Simulation summary

HSEsol gives Rb8WMo8Sb6TeO48 [P1] a computed bandgap energy of 2.47 eV.